formula; space group; functional; result
Ni6ZnAl; P4/mmm; r2SCAN; "field gradient Vzz (Zn) 0.35 ×10²¹ V/m²; field gradient's asymmetry (Zn) 0.00; quadrupole coupling size (Zn) 1.04 MHz; highest NQR line (Zn) 0.312 MHz; field gradient Vzz (Al) -0.18 ×10²¹ V/m²; field gradient's asymmetry (Al) 0.00"
HfCoZnAl; F-43m; r2SCAN; "colour CIELAB (L*) 76; colour CIELAB (a*) -2; colour CIELAB (b*) 2; colour CIELAB (C*) 3"
Ca3Mg3In8; Immm; r2SCAN; "plasma frequency 3.91 eV; rms Fermi velocity 6.94 ×10⁵ m/s; resistivity times mean free path 23.3 ×10⁻¹⁶ Ω m²; lowest plasma frequency 3.33 eV; highest plasma frequency 4.27 eV; resistivity times mean free path along best axis 20.9 ×10⁻¹⁶ Ω m²"
CaTe2O5; Pbcn; r2SCAN + SOC; r2SCAN gap with the coupling 3.16 eV
Cs2NbSCl5; I4mm; HSE06; "calculated least direct gap 3.06 eV; calculated band gap with spin-orbit coupling 2.98 eV"
CaYRhGe2; C2/m; r2SCAN; "electrons per atom (filled shells, Y 4d) 2.0; band centre from the Fermi level (filled shells, Y 4d) -2.29 eV; electrons per atom (filled shells, Rh 4d) 8.5; band centre from the Fermi level (filled shells, Rh 4d) -2.56 eV; electrons per atom (filled shells, Ge 4s) 1.5; band centre from the Fermi level (filled shells, Ge 4s) -8.74 eV"
ZrRuRhAl; F-43m; r2SCAN; "interband ε2 (0.5 eV) 35; interband ε2 (0.75 eV) 37; interband ε2 (1 eV) 34; interband ε2 (1.25 eV) 31; interband ε2 (1.5 eV) 29; interband ε2 (2 eV) 22"
TaV2W2Si10; I4/mmm; r2SCAN; "elastic constant (C11) 341 GPa; elastic constant (C12) 143 GPa; elastic constant (C13) 100 GPa; elastic constant (C33) 497 GPa; elastic constant (C44) 220 GPa; elastic constant (C66) 209 GPa"